[LAK on r2SCAN geometries] amorphous Ga-Zn oxide (Ga:Zn = 1:5), O atom (bonded to 1 Ga and 3 Zn; 2.84 Å from the defect) at an O vacancy (charge 0; the missing O was bonded to 1 Ga and 2 Zn; nearest metals Ga at 1.5 Å, Zn at 1.5 Å, Zn at 1.8 Å, Ga at 3.1 Å and Zn at 3.2 Å) (remark: such values missed their lab check; a learned potential made the glass): ¹⁷O QCC (C_Q) = -3.22 MHz
[r2SCAN+rVV10] AsH3 on anatase TiO2(101) after fluorination to 5.2 terminal and 5.2 bridging F per nm², associative (non-dissociative) adsorption at 0.86 nm⁻²: shortest non-bonded adsorbate As to surface Ti distance = 4.24 Å, maximum adsorption-induced As–H bond length change = -0.001 Å
[binary-encounter-Bethe (BEB) theory on G0W0 levels//ωB97X-D3(BJ)] gaseous NbCl5(PH3), name: pentachloro(phosphine)niobium (remark: not checked against measurements): maximum total electron-impact ionization cross section = 27.0 Å², electron energy at which the ionization cross section peaks = 66 eV
[r2SCAN on PBEsol geometries] rhodium metal (Rh) (Fm-3m), Nb randomly substituted for Rh, N_defects/N_sites = 5.8/100: rough proportion of the projected density of states (PDOS) at the Fermi energy due to rhodium = 98 %, rough proportion of the projected density of states (PDOS) at the Fermi energy due to niobium = 2 %
[harmonic transition-state theory on RPBE//rev-vdW-DF2] Al(CH3)Br* → AlBr* + CH3* step on Al-terminated D0₂₃ ZrAl3(110): decadic logarithm of the forward rate coefficient in s⁻¹ at 200 °C = 7.6, decadic logarithm of the forward rate coefficient in s⁻¹ at 300 °C = 8.4, decadic logarithm of the forward rate coefficient in s⁻¹ at 400 °C = 9.0, common logarithm of the rate constant of the back reaction in s⁻¹ per site, at 300 °C and unit coverages = 11.0
[LAK on r2SCAN geometries] am-Ga2O3, Ga atom (bonded to 6 O at 1.87 to 2.22 Å), defect-free, melt-quenched sample 8 (remark: such values missed their lab check; a learned potential made the glass): nuclear quadrupole coupling constant C_Q of ⁷¹Ga = 9.0 MHz
[HSE06 on r2SCAN geometries] amorphous indium gallium zinc oxide with an atomic ratio of In:Ga:Zn = 3:1:2, Zn atom (bonded to 4 O; 2.83 Å from the defect) at an O vacancy holding one H (charge -1; as H on metal; the missing O was bonded to 3 In; nearest metals In at 1.9 Å, In at 2.2 Å, In at 2.2 Å, Zn at 3.5 Å and Zn at 3.5 Å) (remark: such values missed their lab check; a learned potential made the glass; it may ionize in a larger cell; metals trap two of the electrons, and in HSE06 such forms are almost never as stable as charge +1; includes a lasting rearrangement of the glass): zinc-67 quadrupolar coupling C_Q = -19.6 MHz
[r2SCAN+rVV10] HBr adsorption on fluorinated rutile-phase GeO2(110) (5.6 F_t and 5.6 F_br per nm²), associative (non-dissociative) adsorption at 0.93 nm⁻² (remark: not checked against measurements; depends on the slab's thickness): E_slab+ads − E_slab − E_ads,free = -0.27 eV
[r2SCAN] amorphous Ga-Zn mixed oxide with a molar Ga-to-Zn ratio of 1:2, Ga atom (bonded to 4 O; 2.10 Å from the defect) at an O vacancy (charge +2; the missing O was bonded to 1 Ga and 3 Zn; nearest metals Ga at 2.1 Å, Zn at 2.3 Å, Zn at 2.4 Å, Zn at 2.5 Å and Zn at 3.2 Å) (remark: not checked against measurements; a learned potential made the glass; without the cell's charged background, about 0.2 eV higher per unit of positive charge; with the core hole its sign may differ): Ga 1s XPS binding energy shift (initial-state approximation) referenced to the mean of all Ga sites in the defect-free film = 0.87 eV, initial-state Ga 1s core-level binding energy shift relative to the same atom in the defect-free structure = 0.93 eV
[r2SCAN-D4/SMD//B3LYP-D4 with 12 explicit outer waters] aqueous equilibrium [Ge(OH)5]⁻ + C7H6O3 ⇌ [Ge(C7H4O3)(OH)3]⁻ + 2 H2O, ligand, in any protonation state: salicylate (remark: not checked against measurements, and ωB97M-V/SMD's mean absolute error on binding constants is 2.5 log units): log K at 25 °C = 6.8
[RPBE on rescaled r2SCAN geometries] tantalum arsenide (TaAs) (I41md), freestanding 0.59-nm-thick (001)-oriented thin film, thickness: 4 atomic layers, termination: asymmetric (Ta on top), top-side adsorbate: ordered F at 8.4 atoms/nm², temperature: 300 K, transport axis: in-plane <100> with the higher conductance (remark: not checked against measurements): ballistic conductance per unit width = 4.43 G₀/nm, ballistic conductance per unit area = 0.580 ×10¹⁵ S/m², Sharvin conductance per unit area relative to the bulk value = 14.3, (σ/τ)/(σ/τ)_bulk at equal constant τ = 11.4, ballistic conductance normalised by that of the bare film for the same transport direction = 0.943
[r2SCAN+rVV10] intact Si–O bond near the interface of HfO2/SiO2 on Si0.75Ge0.25(001) strained to match Si, 1.7 Å into the amorphous SiO2 from interface 1, the upper (001) face of Si0.75Ge0.25 against SiO2, total charge 0, reaction: among the atoms of Si-O + H2O, a step that breaks Hf-O and O-H and forms O-H and Si-O (remark: one path at one site in one model; a more direct path may be much lower; an end point may not be fully relaxed; not checked against measurements): TS energy referenced to the separated reactants, neutral site and gas-phase H2O = 1.15 eV
[harmonic transition-state theory on rev-vdW-DF2] reaction Ni(iPr-dad)2* → Ni(iPr-dad)* + iPr-dad* on Ni(111), iPr-dad: 1,4-diisopropyl-1,4-diazabutadiene (remark: this method missed its lab check on barriers; the barrier may be far too high, as the path may not begin at the reactant's lowest pose; DFT didn't follow the whole path): decadic logarithm of the forward rate coefficient in s⁻¹ at 200 °C = -3.8, decadic logarithm of the forward rate coefficient in s⁻¹ at 300 °C = -0.5, decadic logarithm of the forward rate coefficient in s⁻¹ at 400 °C = 1.8, common logarithm of the rate constant of the back reaction in s⁻¹ per site, at 300 °C and unit coverages = -9.0, log10 of the reactive sticking coefficient at 300 °C = 0.0
[PBE0-D3(BJ) on r2SCAN+rVV10 geometries] Ta2O5 in non-crystalline form, reaction Ta-O + H2S → Ta-SH + H-O of one molecule with one Ta-O bond, representative scissile bond of 1.9 Å, attacked Ta center 6-fold coordinated by O, departing O 2-fold by Ta with a bond angle of 141° (remark: barely checked against measurements; a learned potential made the glass; other bonds change too; probably about 0.2 eV too low, to judge by coupled cluster on molecules; the search is unsure in glasses with a metal; the attacked bond doesn't fully break): relative TS energy ΔETS (w.r.t. the gas-phase reactant and guest-free glass) = 2.12 eV, E_act with respect to the molecule's most favorable state next to the bond = 0.56 eV
[LAK on r2SCAN geometries] amorphous indium gallium zinc oxide with an atomic ratio of In:Ga:Zn = 1:4:1, Ga atom (bonded to 5 O at 1.91 to 2.04 Å), defect-free, melt-quenched sample 3 (remark: such values missed their lab check; a learned potential made the glass): nuclear quadrupole coupling constant C_Q of ⁷¹Ga = 15.4 MHz
[HSE06] 4H-silicon carbide (P63mc), Sc–O complex (Sc(Si)–O(i)), global-minimum configuration found for each charge state (remark: not checked against measurements): algebraically smallest eigenvalue of Pij, the elastic dipole tensor, in the -1 charge state with EF at the valence-band edge (positive if the crystal expands) = 15.3 eV, P2 (principal elastic dipole components ordered P1 ≤ P2 ≤ P3, positive = expansive), q = -1, EF = E_VBM = 23.6 eV, elastic dipole tensor, max. principal value (q = -1, EF at VBM, > 0 for expansion) = 43.9 eV
[r2SCAN] quartz (silica) (P3221), oxygen–silicon divacancy (VO–VSi), global-minimum configuration found for each charge state (remark: depends on the cell's size; not checked against measurements): relaxation volume for q = -1, EF at the VBM = -11.7 Å^3, ΔV_rel (q = -1, EF = EC) = -26.6 Å^3
[optB86b-vdW] HfSe2(1L)/In2Te3(1L) stack (polar In2Te3, α-In2Se3 prototype), (2×2)/(√3×√3)R30° supercell, polar layer strained to match, polarization pointing toward HfSe2 on its tetrahedral side (remark: not checked against measurements; rough, as the gap is nearly or fully closed): valence-band maximum (VBM) vs. vacuum above the slab = -5.151 eV, EC − E_vac,top = -5.153 eV
[ωB97M-V/SMD//B3LYP-D4] intermediate of the Ti(OH)3-OTi(OH)3 + F⁻ reaction (Ti–O cleavage, aqueous, TiO2 cluster model), no further explicit waters, etchant at 1 mol/L, a path on which the metal first binds the new group; at this point: with the bond whole and a new group other than water on the metal: Wiberg bond index (WBI) for the Ti-O bond to the departing group = 0.74, IAO charge on the central Ti atom = 1.46 e, q_IAO(leaving O) = -0.79 e, Wiberg bond order (WBO) of the new titanium–fluorine bond = 0.66
[HSE06 ΔSCF on r2SCAN+rVV10 geometries] hydroxylated h-La2O3(0001) with 10.0 OH nm⁻², surface O atom (bonded to H and 2 La, and to Al of the adsorbate; donating an H bond to O; 0.2 Å above the adsorbate-free surface's top heavy atom) beside the adsorbed product of the step O-H* + AlEt3 → O-AlEt2* + C2H6, 0.83 nm⁻² coverage (remark: its lab check passed, but had no case like this; one of several forms of this termination; the surface is metastable, as it has a lower form; the product may have lower forms; a little less sure, as it converged slowly): O 1s core ionization energy (relative to the vacuum level of the surface with no adsorbate, calibrated using one experimental peak) = 535.02 eV
[r2SCAN+rVV10//rev-vdW-DF2] atomic Al adsorbed on Al/Co-terminated CoAl(110) precovered with 14.3 Al per nm², cell cross-section 0.91 nm^2 (remark: the same calculation in rev-vdW-DF2 missed its lab check on clean surfaces; the slab's lower magnetic state isn't used): formation energy with respect to Al(s) = 0.00 eV, coverage-induced change in adsorption energy from the clean surface (positive if weaker) = 0.54 eV
[TASK] C on O's site near the interface of amorphous Al2O3 on β-Ga2O3(-201), 0.8 Å into β-Ga2O3 from interface 1 (remark: one site in one model; the same calculation in HSE06 missed its lab check): E(0/-1) − EV(β-Ga2O3) = 2.34 eV
[rev-vdW-DF2] clean Mo(110), band of the Mo-C stretch of C bonded to three Mo, O and Ru (one mode per cell) at the reacting site after the step Ru(dmbd)(CO)3 → Ru(dmbd)(CO)2* + CO* (dmbd = 2,3-dimethylbutadiene), supercell cross-section 1.1 nm² (remark: the product may have lower forms): avg. bond length (stretching bonds) = 2.182 Å
[HSE06] Sn on Zn's site with added H near the interface of amorphous Al2O3 on ZnO(11-20), distance from interface 1 into the ZnO: 2.3 Å (remark: one site in one model; this method missed its lab check): isotropic 119Sn hyperfine parameter at the most spin-polarized atom in charge state +2 = -14985.4 MHz